formula, case, theory, remark, result
AlH3(N(CH3)3) adsorbed on Al/Sc-terminated Al3Sc(111) precovered with 7.7 Br per nm², 1.16 nm² cell, RPBE//rev-vdW-DF2, "the same calculation in rev-vdW-DF2 missed its lab check on clean surfaces; an adsorbed state may be short-lived; only a state on top of the layer, and a chemisorbed one may have been missed; it may split as it lands", chemisorption or physisorption energy (negative if bound) 0.15 eV
"Si2Cl6 adsorbed on hydroxylated β-Ga2O3(010), with 5.8 terminal OH and 5.8 bridging OH per nm²", "coverage 0.73 per nm², intact", HSE06-D3//r2SCAN+rVV10, "not checked against measurements; partly dissociated, with a bond stretched by over 18%; at best metastable, as a reacted form is lower in r2SCAN+rVV10; a bond of the surface opens", "E_slab+ads − E_slab − E_ads,free -1.37 eV"
Ru(Me-amd)2(CO)2 adsorbed on Al-terminated RuAl(100) precovered with 1.9 CH3CH(CH2)CH3 per nm², "1.61 nm² cell, Me-amd: N,N'-dimethylacetamidinate", rev-vdW-DF2, this method missed its lab check on clean surfaces, chemisorption or physisorption energy (negative if bound) -2.52 eV; change in adsorption energy relative to the clean surface (positive = weaker binding) -0.33 eV
atomic N adsorbed on graphite(0001), coverage 0.77 per nm², rev-vdW-DF2//r2SCAN+rVV10, not checked against measurements, "E_slab+ads − E_slab − E_ads,free -0.73 eV; E(adsorbate/surface) − E(surface) − ½E(N2) 4.42 eV"
MoCl5 adsorbed on α-cristobalite SiO2(101) with 4.9 Si-CH3 per nm², "coverage 0.61 per nm², intact", HSE06-D3//r2SCAN+rVV10, "not checked against measurements; at best metastable, as a reacted form is lower in r2SCAN+rVV10", "E_slab+ads − E_slab − E_ads,free -0.53 eV"
Al-terminated NiAl(100) slab carrying adsorbed Al(CH3CH(CH2)CH3)Cl2, -, rev-vdW-DF2, this method missed its lab check, "chemisorption or physisorption energy (negative if bound) -2.71 eV; formation energy referenced to solid Al and gas-phase CH4, HCl and H2 -2.32 eV"
Al(N(CH3)2)2(acac) adsorbed on Al/Cu-terminated θ-CuAl2(101), acac: acetylacetonate, rev-vdW-DF2, this method missed its lab check, chemisorption or physisorption energy (negative if bound) -2.15 eV; formation energy w.r.t. Al(s) + CH4(g) + H2O(g) + NH3(g) + H2(g) 4.65 eV
SiH4 adsorbed on a silicon-terminated Mo3Si(110) slab precovered with 5.9 iodine atoms per nm², 1.35 nm² of surface per periodic cell, optB88-vdW//rev-vdW-DF2, the same calculation in rev-vdW-DF2 missed its lab check on clean surfaces, chemisorption or physisorption energy (negative if bound) -0.22 eV
CO2 adsorbed on the clean GaN(10-10) surface, 1.01 intact molecules per nm², RPBE-D3//r2SCAN+rVV10, not checked against measurements, "E_slab+ads − E_slab − E_ads,free -1.29 eV"
methanol adsorbed on clean Re(0001), 0.95 intact molecules per nm², rev-vdW-DF2, the same calculation in r2SCAN+rVV10 missed its lab check, "E_slab+ads − E_slab − E_ads,free -0.74 eV"
GaMe3 adsorbed on bare amorphous Al2O3, 0.90 intact molecules per nm², HSE06-D3//r2SCAN+rVV10, "not checked against measurements; partly dissociated, with a bond stretched by over 18%; one small patch, and a learned potential made the glass; at best metastable, as a reacted form is lower in r2SCAN+rVV10", "E_slab+ads − E_slab − E_ads,free -1.97 eV"
"adsorbed N2 on Ru(0001) bearing 1.3 preadsorbed 1,5-cyclooctadiene (cod) molecules per nm²", "1.59 nm² cell, cod: 1,5-cyclooctadiene", RPBE//rev-vdW-DF2, the same calculation in rev-vdW-DF2 missed its lab check on clean surfaces, chemisorption or physisorption energy (negative if bound) -0.32 eV